## OH-terminated amorphous HfO2 (6.7 OH nm⁻²), reaction O-H* + HfCp(NMe2)3 → O-Hf(C5H5)(NMe2)2* + HNMe2 (HfCp(NMe2)3 = (cyclopentadienyl)tris(dimethylamido)hafnium) at a full inhibitor layer of acetylacetone (enol) (bound by Hacac + OH* → C5H7O2* + H2O; 3.3 per nm²), less one molecule per cell,, lateral cell area: 1.19 nm²
ωB97M-V//r2SCAN+rVV10 results
remark: not checked against measurements; a surface atom is drawn up, over an unknown barrier; one patch of a glass that a learned potential made
reaction energy from the separated reactants to the adsorbed products: 0.00 eV
reaction energy including product desorption, relative to the separated reactants: -0.30 eV

## Si, Zn–In defect pair (Zn_Si–In_Si), charge -1, atom: Zn with 3 Si at 2.32 Å and 1 In at 2.85 Å, part of the defect
PBEsol ΔSCF on r2SCAN geometries results
remark: such values missed their lab check, which had only other elements; one k-point can split like atoms by about 0.3 eV; less sure, as charge may have moved towards the hole
Zn 2p binding energy minus that of zinc substituting for silicon in charge state -2: 0.87 eV

## CHCCHCHCHC* dissociation to CCHCHCHC* + CH* over the Ru/Si-terminated CsCl-type RuSi(110) slab
optB88-vdW//rev-vdW-DF2 results
remark: not checked against measurements
reaction energy with each species adsorbed separately: 0.55 eV

## glassy La2Si2O7, reaction Si-O + H2O → Si-OH + H-O of one molecule with one Si-O bond, one scissile bond (1.61 Å, chosen for a low TS), attacked Si center bound to 4 O, leaving-group O to 1 Si and 2 La at 115° and 144° to the scissile bond
rev-vdW-DF2 on r2SCAN+rVV10 geometries results
remark: barely checked against measurements; a learned potential made the glass; other bonds change too; probably about 0.2 eV too low, to judge by coupled cluster on molecules; the search is unsure in glasses with a metal; the highest of 2 saddles; includes the molecule's move from another atom, where it may react more easily; the attacked bond doesn't fully break
reaction barrier measured from the molecule's most stable state beside the bond: 0.43 eV

## α-cristobalite SiO2(101) surface with a single-silanol density of 4.9 nm⁻², reaction O-Sn(NMe2)3* + H → O-Sn(NMe2)2* + HNMe2 (ligand's removal by a hydrogen atom; following O-H* + Sn(NMe2)4 → O-Sn(NMe2)3* + HNMe2; the grafted Sn is bonded to one O of the surface), 1.63 nm² slab cell
HSE06-D3(BJ)//r2SCAN+rVV10 results
remark: not checked against measurements; a barrierless path may exist; a lower path may exist
transition state energy with respect to the isolated reactants: 0.05 eV
energy barrier of the reverse surface reaction, from adsorbed products: 2.59 eV

## S substituting for Mo at the coincidence interface of tetragonal MoSi2(110) with Si-terminated 3C-SiC(111), Γ = 1/0.71 atoms/nm², 4:9 interface supercell, twisted by 0.1°, SiC lattice strained -2% and -2.3%
r2SCAN results
remark: not checked against measurements; an idealized interface, with no sites tried inside the SiC; includes a transfer of charge that parted faces wouldn't have
impurity segregation energy to the cleaved SiC face from substitutional solution in bulk MoSi2 (negative favours segregation): -6.89 eV

## Zn(C2H5)2Cl* dissociation into Zn(C2H5)Cl* and C2H5* on Ru(0001)
rev-vdW-DF2 results
remark: a reactant or product has no intact minimum; further bonds break past the saddle
Zn-C bond length in the transition state (breaking bond): 2.36 Å
magnitude of the imaginary frequency at the transition state in the rigid-slab approximation: 72 1/cm
Q_ads^TS (Bader, net): -0.39 e
ZPVE correction to the forward barrier height: 0.00 eV

## low-density amorphous InGaZnO4 (5.53 g/cm³), Zn atom (bonded to 4 O; 3.95 Å from the defect) at an O vacancy (charge +2; the missing O was bonded to 1 Ga and 3 Zn; nearest metals Ga at 2.3 Å, Zn at 2.6 Å, Zn at 3.1 Å, Zn at 3.5 Å and Ga at 3.6 Å)
r2SCAN results
remark: such values missed their lab check; a learned potential made the glass
⁶⁷Zn NMR quadrupolar coupling parameter C_Q: 22.7 MHz
η (EFG): 0.81

## pristine TiN(100), C atom (bonded to O and Ru; one of 2 alike) of intact adsorbed tricarbonyl(1,3-cyclohexadiene)ruthenium, surface concentration Γ = 0.86 nm⁻²
RPBE ΔSCF on r2SCAN+rVV10 geometries results
remark: its lab check passed, but had no case like this
C 1s BE (vs. EF, one-point calibration to experiment): 286.09 eV

## orthorhombic NiSi in Pnma, #62, free-standing 3.06 nm thick (001) film, slab of 44 atomic planes cleaved to leave Si 0.59 Å above the underlying Ni plane on each face, conduction along [100] at 300 K
r2SCAN results
remark: not checked against measurements; a slightly lower magnetic state may exist
ballistic Landauer conductance per width: 21.5 G₀/nm
G_ballistic/A: 0.543 ×10¹⁵ S/m²
ballistic conductance per unit area normalised by its bulk value: 0.838
conductivity relative to bulk at the same constant relaxation time: 0.700

## gas-phase dissociation MoCl2(PMe3) → MoCl(PMe3) + Cl
r2SCAN-D4//ωB97X-D3(BJ) results
remark: not checked against measurements
dissociation energy at 0 K: 4.06 eV

## SiH3N(CH3)2/Mo(110)
RPBE//rev-vdW-DF2 results
remark: the same calculation in rev-vdW-DF2 missed its lab check on binding energies; some starts fell apart, so it may be short-lived
ΔG of adsorption at 200 °C and a pressure of 10 Pa, harmonic adsorbate model: -0.33 eV
ΔG of adsorption at 300 °C and a pressure of 10 Pa, harmonic adsorbate model: -0.03 eV
ΔG of adsorption at 400 °C and a pressure of 10 Pa, harmonic adsorbate model: 0.27 eV